DFT results

Calculations on SbAsF8 (P2_1/m, No. 11) with r²SCAN+rVV10 yield an electron effective mass mn* (density of states) of 1.1 m_e, an effective conduction band density of states (300 K) of 2.8e+19 per cm³, an energy distance from the lowest conduction band to the next of 0.41 eV, a hole effective mass of 3.4 m_e, a DOS effective mass m*_DOS (holes) of 3.8 m_e and an effective density of states in the valence band at 300 K of 1.9e+20 per cm³.
With r²SCAN+rVV10, we obtain for RbAgHfTe3 (P21/m) an electron effective mass mn* (density of states) of 1.2 m_e, an effective conduction band density of states (300 K) of 3.2e+19 per cm³, an energy distance from the lowest conduction band to the next of 0.20 eV, a hole effective mass of 0.43 m_e, a DOS effective mass m*_DOS (holes) of 0.79 m_e and an effective density of states in the valence band at 300 K of 1.8e+19 per cm³.